Simulation summary

Calculations on In substituting for Sn in Ta5VSn2 (P-4m2) (1 in 8) with HSE yield an electronic density of states near the Fermi level (within about 0.4 eV) of 0.852 states/eV per atom.
Calculations on Sn substituting for Ni in FePt2Ni (P4/mmm) (1 in 8) with r²SCAN yield an electronic density of states near the Fermi level (within about 0.4 eV) of 0.705 states/eV per atom, a spin polarization near EF of -62.83 % and a maximum site-projected spin moment of 3.450 μB.
Calculations on antiperovskite Fe₃ZnC with GGA-PBEsol yield an electronic density of states near the Fermi level (within about 0.4 eV) of 0.841 states/eV per atom, a spin polarization near EF of -46.62 % and a maximum site-projected spin moment of 1.358 μB.
Calculations on LiEuPSe₄ (Ama2, no. 40) with LDA+U yield an electronic density of states near the Fermi level (within about 0.4 eV) of 0.184 states/eV per atom, a spin polarization near EF of 95.37 % and a maximum site-projected spin moment of 6.749 μB.
With GGA-PBEsol, we obtain for Ti3Co (C2/m) an electronic density of states near the Fermi level (within about 0.4 eV) of 1.227 states/eV per atom.
With r²SCAN, we obtain for W_V in A15 V₃Co (on 1 of 24 sublattice sites) an electronic density of states near the Fermi level (within about 0.4 eV) of 0.998 states/eV per atom.
Calculations on the Fe-Pt-Ni compound Fe₄Pt₅Ni₄ (P-1, no. 2) with HISS (remark: doubtful: the cells may be in different spin or electronic states, so their differences needn't come from the stated change) yield an electronic density of states near the Fermi level (within about 0.4 eV) of 0.286 states/eV per atom, a spin polarization near EF of -26.63 % and a maximum site-projected spin moment of 3.471 μB.
With GGA-PBEsol, we obtain for yttrium copper nickel germanide (Y₂CuNi₃Ge₄) (P-4m2, no. 115) an electronic density of states near the Fermi level (within about 0.4 eV) of 0.455 states/eV per atom.
With MVS, we obtain for v_Pt⁰ in La-Pt compound La₄Pt (I4/m, no. 87) (25-atom simulation cell) an electronic density of states near the Fermi level (within about 0.4 eV) of 1.310 states/eV per atom.
Calculations on NiCu8 (I4/mmm) with SOGGA yield an electronic density of states near the Fermi level (within about 0.4 eV) of 0.377 states/eV per atom.
With GGA-PBEsol, we obtain for v_Ge⁰ (site 5 of 5) in ordered Sn₀.₂₅Ge₀.₇₅ (C2, no. 5) (36-atom simulation cell) (remark: doubtful: it relaxed to a cell whose proportions differ from the given one's by over 8%) an electronic density of states near the Fermi level (within about 0.4 eV) of 0.221 states/eV per atom.
With rMS-RPBEl, we obtain for BaMgAu2Ga (I-4m2) an electronic density of states near the Fermi level (within about 0.4 eV) of 0.519 states/eV per atom.
With HSE12, we obtain for a neutral Al vacancy in Mg3PdGa2Al3 (P31m) (27-atom cell) an electronic density of states near the Fermi level (within about 0.4 eV) of 0.270 states/eV per atom.
With r²SCAN, we obtain for Bi_Au in B11 TiAu (on 1 of 16 sublattice sites) (remark: doubtful: the average over energy may be far from the value at the Fermi level itself, and can even change the other way) an electronic density of states near the Fermi level (within about 0.4 eV) of 0.537 states/eV per atom.
Calculations on the Ti-Nb-Mn compound TiNb₂Mn₃ (P4/mmm, no. 123) with r²SCAN yield an electronic density of states near the Fermi level (within about 0.4 eV) of 0.564 states/eV per atom and a spin polarization near EF of -29.17 %.
Calculations on Pd_Rh (site 4 of 4) in Ru-Rh compound Ru₂Rh (P3m1, no. 156) (x_Pd = 25%) with WC+SOC yield an electronic density of states near the Fermi level (within about 0.4 eV) of 0.991 states/eV per atom.
With rev-vdW-DF2, we obtain for lanthanum platinum palladium germanide (La₃Pt₂Pd₂Ge₄) (Immm, no. 71) an electronic density of states near the Fermi level (within about 0.4 eV) of 0.662 states/eV per atom.
With r2SCAN+SOC, we obtain for Nb_Zr in ordered Zr₀.₅Ti₀.₅Au₃ (C2/m, no. 12) (on 1 of 4 sublattice sites) an electronic density of states near the Fermi level (within about 0.4 eV) of 0.576 states/eV per atom.
Calculations on SrAu8Ag3 (Cm) with AM05 yield an electronic density of states near the Fermi level (within about 0.4 eV) of 0.242 states/eV per atom.
Calculations on the La-Cu-Ga compound La₂Cu₂Ga (C2/m, no. 12) with r2SCAN+D4 yield an electronic density of states near the Fermi level (within about 0.4 eV) of 0.804 states/eV per atom.
Calculations on Co_Pt in Ba-Pt-Ni compound Ba₆PtNi (P-31c, no. 163) (on 1 of 4 sublattice sites) with r2SCAN+rVV10 yield an electronic density of states near the Fermi level (within about 0.4 eV) of 0.862 states/eV per atom.
Calculations on L21 MnNi₂Sb with GGA-PBEsol yield an electronic density of states near the Fermi level (within about 0.4 eV) of 0.573 states/eV per atom, a spin polarization near EF of -12.49 % and a maximum site-projected spin moment of 3.480 μB.
With r²SCAN, we obtain for Ga₂Al₃N₃P₂ (R3m, no. 160) an electronic density of states near the Fermi level (within about 0.4 eV) of 0.058 states/eV per atom.
Calculations on the Ti-Al compound Ti₄Al₃ (Cmmm, no. 65) with GGA-PBEsol yield an electronic density of states near the Fermi level (within about 0.4 eV) of 0.688 states/eV per atom.
Calculations on Cu_Co in Co-Pd compound CoPd₅ (R32, no. 155) (on 1 of 4 sublattice sites) with optB88-vdW yield an electronic density of states near the Fermi level (within about 0.4 eV) of 1.438 states/eV per atom, a spin polarization near EF of -41.75 %, a cell spin magnetic moment of 12.57 μB and a maximum site-projected spin moment of 2.124 μB.
With r²SCAN, we obtain for Fe_Al⁰ in Fe-Co-Al compound Fe₄CoAl₂ (R-3m, no. 166) (28-atom simulation cell) an electronic density of states near the Fermi level (within about 0.4 eV) of 0.632 states/eV per atom, a spin polarization near EF of -41.38 %, a cell spin magnetic moment of 46.88 μB and a maximum site-projected spin moment of 2.895 μB.
With AM05, we obtain for Pd_Ag in Au-Ag-Sn compound Au₂AgSn (P4/mmm, no. 123) (on 1 of 8 sublattice sites) an electronic density of states near the Fermi level (within about 0.4 eV) of 0.306 states/eV per atom.
Calculations on W_Ta in L12 TaCo₃ (Pm-3m, no. 221) (on 1 of 8 sublattice sites) with r²SCAN yield an electronic density of states near the Fermi level (within about 0.4 eV) of 0.783 states/eV per atom.
Calculations on platinum palladium arsenide (PtPd₃As) (C2/m, no. 12) with vdW-DF yield an electronic density of states near the Fermi level (within about 0.4 eV) of 0.498 states/eV per atom.
With r²SCAN, we obtain for Fe_W in ω-WB₂ (on 1 of 16 sublattice sites) an electronic density of states near the Fermi level (within about 0.4 eV) of 0.261 states/eV per atom, a spin polarization near EF of -4.04 %, a cell spin magnetic moment of 2.43 μB and a maximum site-projected spin moment of 2.495 μB.
With v2-sregTM, we obtain for gadolinium nickel oxide (GdNiO₃) (R-3c, no. 167) an electronic density of states near the Fermi level (within about 0.4 eV) of 0.154 states/eV per atom, a spin polarization near EF of 49.32 % and a maximum site-projected spin moment of 6.799 μB.
Calculations on zirconium palladium platinum silicide (ZrPdPtSi₂) (I-4m2, no. 119) with GAM yield an electronic density of states near the Fermi level (within about 0.4 eV) of 0.504 states/eV per atom.